| Crystal | Space group | Method | n(Ga 4s) per atom summed over filled states | Barycentre of the filled part of the Ga 4s band referenced to the Fermi energy [eV] | n(Ga 4p) per atom summed over filled states | Barycentre of the filled part of the Ga 4p band referenced to the Fermi energy [eV] | n(Al 3p) per atom summed over filled states | Barycentre of the filled part of the Al 3p band referenced to the Fermi energy [eV] |
|---|---|---|---|---|---|---|---|---|
| La2Pd4GaAl3 | P-4m2 | DFT-r2SCAN | 1.2 | -6.45 | 2.1 | -2.68 | 2.0 | -2.62 |